* Sr3Ge2O7 (space group I4/mmm), no spin: DFT-r2SCAN density 5.93 g/cm³, cohesive energy 5.33 eV/atom
* Ni7Sn (space group #187): DFT-r2SCAN density 9.45 g/cm³, energy above competing phases 85 meV/atom, cohesive energy 4.46 eV/atom, states at Fermi level 1.19 per eV per atom
* ScIrCu (space group Imma): DFT-r2SCAN density 10.79 g/cm³, energy above competing phases 117 meV/atom, cohesive energy 5.65 eV/atom, states at Fermi level 0.60 per eV per atom
* NaBeMnF5 (space group #2): r²SCAN+U density 3.09 g/cm³, energy above competing phases 2 meV/atom
* PtCdAl2 (space group #63): DFT-r2SCAN density 8.52 g/cm³, cohesive energy 4.04 eV/atom, states at Fermi level 0.314 per eV per atom
* TaPd2Cu (space group #59): DFT-r2SCAN density 13.05 g/cm³, energy above competing phases 22 meV/atom, cohesive energy 5.33 eV/atom, states at Fermi level 0.48 per eV per atom
* CsAg3Se2 (space group #12): DFT-r2SCAN density 6.43 g/cm³, energy above competing phases -18 meV/atom, cohesive energy 2.93 eV/atom
* Ce2Ru3Ir3B4 (space group #10): DFT-r2SCAN density 12.50 g/cm³, energy above competing phases 5 meV/atom, cohesive energy 6.77 eV/atom, states at Fermi level 0.56 per eV per atom
* Ta5S2 (space group #139): rev-vdW-DF2 density 13.60 g/cm³, energy above competing phases 27 meV/atom, states at Fermi level 0.43 per eV per atom
* Cu6TiMoSe8 (space group #111): DFT-r2SCAN density 5.48 g/cm³, energy above competing phases -22 meV/atom, cohesive energy 3.91 eV/atom
* Ti6CN (space group #5): DFT-r2SCAN density 4.59 g/cm³, energy above competing phases 102 meV/atom, cohesive energy 5.79 eV/atom, states at Fermi level 0.94 per eV per atom
* AgAuSe (space group #12): DFT-r2SCAN density 9.22 g/cm³, energy above competing phases 7 meV/atom, cohesive energy 3.07 eV/atom, states at Fermi level 0.06 per eV per atom
* YPdSn2 (space group Cmcm): DFT-r2SCAN density 7.91 g/cm³, energy above competing phases 38 meV/atom, cohesive energy 4.38 eV/atom, states at Fermi level 0.32 per eV per atom
* Ta3In (space group P4/nmm): r²SCAN+rVV10 density 14.34 g/cm³, energy above competing phases 93 meV/atom, cohesive energy 6.83 eV/atom, states at Fermi level 0.78 per eV per atom
* Ni15O16 (space group C2/m): DFT-r2SCAN density 6.64 g/cm³, energy above competing phases 29 meV/atom, cohesive energy 4.85 eV/atom, states at Fermi level 0.09 per eV per atom
* Ti6Ga2C (space group #123): DFT-r2SCAN density 5.34 g/cm³, energy above competing phases 36 meV/atom, cohesive energy 5.14 eV/atom, states at Fermi level 0.70 per eV per atom